DFT results

r2SCAN+rVV10 gives In2HfBr6 (#148) a distance to the next valence band of 0.22 eV.